optB88-vdW//rev-vdW-DF2 gives the surface reaction RuH(PF2)2(PF3)_ads → RuH(PF2)(PF3)_ads + PF2_ads over Ru(0001) (remark: the same calculation in rev-vdW-DF2 missed its lab check; an earlier saddle may be higher) an activation barrier from the adsorbed reactant of 0.50 eV.

r2SCAN-D4//ωB97X-D3(BJ) gives the gas-phase ion-pair formation e⁻ + BiBr → Bi⁺ + Br⁻ + e⁻ (remark: not checked against measurements; an atom's spin-orbit lowering may be too small) a thermochemical threshold energy at 0 K of 6.90 eV.

r2SCAN+rVV10 gives F2 adsorbate on a free graphene layer (molecularly adsorbed at 0.77 per nm²) (remark: at best metastable, as a reacted form is lower in r2SCAN+rVV10) a shortest nonbonded distance from adsorbate F to surface C of 2.35 Å and a largest change in F-F bond length on adsorption of 0.176 Å.

rev-vdW-DF2 gives SiHI2 adsorbed on Si-terminated PtSi(011) (axes b < a < c) precovered with 3.8 CH2CHCH2 per nm² (cell cross-section 1.58 nm^2) (remark: this method missed its lab check on clean surfaces) a formation energy (against HI(g), SiH4(g) and H2(g)) of -2.17 eV and a change in adsorption energy from the clean surface (positive if weaker) of 0.47 eV.

rev-vdW-DF2 gives the reaction Sc(CH3CH(CH2)CH3)Cp2* + H* → ScCp2* + CH3CH(CH3)CH3* on Al/Sc-terminated Al3Sc(111) a Sc-C distance in the transition state (breaking bond) of 2.40 Å, a C-H distance in the transition state (forming bond) of 1.94 Å, a magnitude of the transition state's imaginary frequency (rigid slab) of 247 cm-1, a net Bader charge on the adsorbate in the transition state of -0.65 e and a zero-point correction to the forward barrier of -0.06 eV.

DFT (r2SCAN) predicts that an In atom (bonded to 4 O and 1 H; to 5 O without the defect; 2.06 Å from the defect) at an O vacancy holding two H (charge 0; as two H on metals; the missing O was bonded to 4 In; nearest metals In at 2.2 Å, In at 2.2 Å, In at 2.2 Å, In at 2.3 Å and In at 3.7 Å) in amorphous In-Ga-Zn oxide (In:Ga:Zn = 4:1:1) (remark: not checked against measurements; a learned potential made the glass; includes a lasting rearrangement of the glass; with the core hole its sign may differ) has an initial-state In 1s binding-energy shift (relative to its element's mean in the defect-free film) of 0.51 eV and an initial-state In 1s binding-energy shift (relative to the same atom without the defect) of 0.17 eV.

PBEsol ΔSCF on r2SCAN+rVV10 geometries gives an O atom (bonded to 2 Si of the surface) of adsorbed atomic O on pristine (0001) facet of β-phase Si3N4 (θ = 0.67 nm⁻²) (remark: not checked against measurements; the surface is metastable, as it has a lower form; a bond of the surface opens) a core-level O 1s binding-energy shift (relative to O bonded to 2 H in gaseous H2O) of -2.60 eV.

r2SCAN+rVV10 gives the reaction Si-N + NH3 → Si-NH2 + H-N of one molecule with one Si-N bond in Hf2Si2O5N2 in the amorphous state (one representative 1.69 Å bond, attacked Si coordinated by 2 O and 2 N, leaving N by 3 Si at 120° and 151° to that bond) (remark: not checked against measurements; a learned potential made the glass; other bonds change too; the search is unsure in glasses with a metal) an energy of the molecule beside the bond before it reacts (relative to the free gas and the empty glass) of -1.62 eV.

r2SCAN-D4//ωB97X-D3(BJ) gives the gas-phase dissociative electron attachment e⁻ + ZrCp(NH2)2 → ZrCp(NH2)⁻ + NH2 (remark: not checked against measurements; a ground state's spin is unsure) a thermochemical threshold energy at 0 K of 3.79 eV.

ωB97M-V//ωB97X-D3(BJ) predicts that gaseous Ru(C6H6)(cod) (name: (benzene)(1,5-cyclooctadiene)ruthenium) (remark: not checked against measurements; the ion is at best metastable) has an adiabatic electron affinity of -0.47 eV and an anion vertical detachment energy of 0.24 eV.

B2GP-PLYP-D3(BJ)//ωB97X-D3(BJ) gives gaseous Ru(acac)2(CO) (name: bis(acetylacetonato)(carbonyl)ruthenium) (remark: not checked against measurements) a vertical ionization energy of 7.28 eV, an adiabatic ionization energy of 7.00 eV, an adiabatic electron affinity of 1.17 eV and an anion vertical detachment energy of 2.29 eV.

a collision-limit estimate on ωB97M(2)//PBE0-D3(BJ) predicts that the gas-phase reaction AlMe2(Me-amd) → AlMe(Me-amd) + Me (Me-amd: N,N'-dimethylacetamidinato) (remark: not checked against measurements) has a log10 of an upper bound on the high-pressure rate constant in s⁻¹ (200 °C) of -21.5, a log10 of an upper bound on the high-pressure rate constant in s⁻¹ (300 °C) of -14.5 and a log10 of an upper bound on the high-pressure rate constant in s⁻¹ (400 °C) of -9.6.

ωB97M-V//ωB97X-D3(BJ) predicts that gaseous TaO(OH)2 (name: dihydroxooxotantalum) has a Ta 5d share of the orbital emptied by vertical ionization of 57 %, a Ta 6s share of the orbital emptied by vertical ionization of 36 % and a root-mean-square radius of the orbital emptied by vertical ionization of 1.5 Å.

rev-vdW-DF2 gives surface-bound Ni(CH3CH(CH3)NC(CH2)NCH(CH3)CH3) on NiSi2 (111), Si-terminated a net Bader charge on the adsorbate of -1.34 e, a work function change on adsorption (one adsorbate per 1.54 nm²) of -0.61 eV and a highest harmonic wavenumber of the adsorbate of 3044 cm-1.

DFT-PBEsol predicts that the fcc Rh(111)/hcp Ti(0001) (7 atomic layers)/fcc Rh(111) stack (stack listed bottom to top, 16:13:16 surface unit cells, maximum strain 1%, twist between close-packed rows of successive crystals 14° then 14°, leads twinned) (remark: the same calculation in r2SCAN missed its lab check; an idealized interface) has a work of adhesion (between the Ti and the upper Rh) of 5.71 J/m².

DD-RSH-CAM gives Ni substituting for Al (Ni(Al)) in wurtzite AlN (remark: this method missed its lab check) a highest stable charge of 1 e and a lowest stable charge of -1 e.

ωB97M-V//r2SCAN+rVV10 gives adsorbed F2 on CH3-terminated amorphous SiO2, with 4.1 CH3 per nm² bonded to surface Si (molecularly adsorbed at 0.69 per nm²) (remark: not checked against measurements; one small patch, and a learned potential made the glass; at best metastable, as a reacted form is lower in r2SCAN+rVV10) an adsorption energy (negative if bound) of -0.14 eV.

ωB97M-V//ωB97X-D3(BJ) gives the gas-phase dissociative ionization e⁻ + ZnCl(NEt2) → Zn(NEt2) + Cl⁺ + 2 e⁻ (remark: not checked against measurements) a thermochemical threshold energy at 0 K of 17.68 eV.

r2SCAN+rVV10 gives one Pt atom on a suspended graphene membrane with two adjacent carbon atoms missing (remark: this method missed its lab check) a binding energy (at its deepest site, against the free atom, positive if bound) of 7.72 eV, an energy relative to the free atom (at the transition state for passing through) of -7.58 eV, an energy relative to bulk Pt (at its deepest site) of -1.61 eV, an energy relative to bulk Pt (at the transition state for passing through) of -1.47 eV, an energy relative to an adatom on the pristine sheet (at its deepest site) of -5.97 eV and an energy relative to an adatom on the pristine sheet (at the transition state for passing through) of -5.83 eV.

rev-vdW-DF2//r2SCAN+rVV10 gives the reaction Hf* + 4 Cl* + 4 HCOOH(g) → Hf vacancy + Hf(HCOO)4(g) + 4 HCl(g) at a top Hf atom (originally bonded to 4 O and 3 Cl) on surface-chlorinated monoclinic HfO2(-111) (Cl coverage: 9.2 atoms/nm²) (1.31 nm^2 surface supercell) (remark: r2SCAN+rVV10 missed its lab check on which materials etch; includes the strain of a crowded layer; may include a rearrangement of the surface) an overall reaction energy per atom removed of 0.87 eV.

B3LYP-D4/C-PCM predicts that the aqueous cleavage of the Ge-Ge bond of Ge(GeH3)(SiH3)(OH)-GeH3 (a cluster model of SiGe) by F⁻ (3 further explicit waters, etchant at 1 mol/L, direct path with no adduct) (remark: this method missed its lab check; ωB97M-V's barriers for Ge and SiGe are far above those from measured etch rates) has a Gibbs energy rise at 25 °C (between the two points that set ωB97M-V's barrier) of 135.8 kJ/mol.

HSE06-D3//r2SCAN+rVV10 predicts that octafluorocyclobutane adsorbed on hydroxylated hexagonal La2O3(0001), with 10.0 OH per nm² (coverage 0.83 per nm², intact) (remark: not checked against measurements; one of several forms of this termination; the surface is metastable, as it has a lower form; a bond of the surface opens) has an adsorption energy (negative if bound) of -0.45 eV.

DFT (r2SCAN) gives the 10 O atoms (those within 4 Å of the defect) at an O vacancy holding one H (charge +1; as H on metal; the missing O was bonded to 2 In and 2 Zn; nearest metals Zn at 1.7 Å, In at 2.3 Å, Zn at 2.4 Å, In at 2.8 Å and Zn at 4.3 Å) in low-density a-InGaZnO4 (ρ = 5.24 g/cm³) (remark: not checked against measurements; a learned potential made the glass; includes a lasting rearrangement of the glass; without the cell's charged background, about 0.2 eV higher per unit of positive charge) a mean initial-state O 1s binding-energy shift (relative to the same atoms without the defect) of -0.38 eV.

hybrid DFT (HSE06) gives a substitutional Ag dopant (Ag(Si)) in c-Si (charge 0, spin 1/2, about Cs symmetry, nucleus: Si with 3 Si at 2.32 to 2.34 Å and 1 Ag at 2.45 Å, 4.0 Å from the atom with the most spin) (remark: not the lowest state that a search found; not HSE06's ground state; may be spin-contaminated; sensitive to the k-mesh; rough, as it's sensitive to the k-mesh; the isotropic part lacks core polarization) a principal ²⁹Si hyperfine value (smallest in size) of -75.2 MHz, a principal ²⁹Si hyperfine value (middle in size) of -77.3 MHz and a principal ²⁹Si hyperfine value (largest in size) of -160 MHz.